First-principles data

Ge vacancy near the SiO2/strained Si0.75Ge0.25(001) interface (in-plane lattice parameter of Si), 6.1 Å from interface 2 on the Si0.75Ge0.25 side, at a site with 1 Ge and 3 Si nearest neighbours by HSE06 (remark: one site in one model; one charge is only metastable; a nearby site is lower; a lower state of another sort isn't counted; this method missed its lab check) → defect level above the Si0.75Ge0.25 VBM for a change of charge from +1 to 0 with atoms frozen in the initial-state geometry 0.12 eV, relaxation energy after the vertical transition from charge +1 to 0 0.14 eV, defect level above the Si0.75Ge0.25 VBM for a change of charge from 0 to +1 with atoms frozen in the initial-state geometry -0.33 eV, relaxation energy after the vertical transition from charge 0 to +1 0.32 eV, configuration coordinate displacement ΔQ for the +1/0 transition 7.7 amu^½ Å
Ni on Si's site near the interface of pseudomorphic Si0.75Ge0.25 on Si(001), 1.9 Å into the Si from interface 1, at a site bonded to 4 Si by HSE06 (remark: one site in one model; one charge is only metastable) → defect level above the Si0.75Ge0.25 VBM for a change of charge from +1 to 0 with atoms frozen in the initial-state geometry -0.02 eV, relaxation energy after the vertical transition from charge +1 to 0 0.14 eV, configuration coordinate displacement ΔQ for the +1/0 transition 2.2 amu^½ Å